DFT results

compound & theory & remark & energy of the surface-bond-breaking configuration relative to the lowest-energy intact configuration [eV] \\
\hline
cluster of 3 copper atoms on the (100) face of silicon (2×1 reconstruction), with one OH and one H coadsorbed on every dimer and all OH lined up on one side of the row & r²SCAN+rVV10 & this method missed its lab check; reactions weren't searched for, so a lower one may exist & -0.35 \\
Co 5-atom cluster on α-cristobalite SiO2(101) with 4.9 F per square nanometre & r²SCAN+rVV10 & this method missed its lab check; reactions weren't searched for, so a lower one may exist & -0.28 \\
Co_5 cluster on TiN(111) with F at 100% of the next-layer N sites & r²SCAN+rVV10 & an idealized termination; this method missed its lab check; reactions weren't searched for, so a lower one may exist & -2.10 \\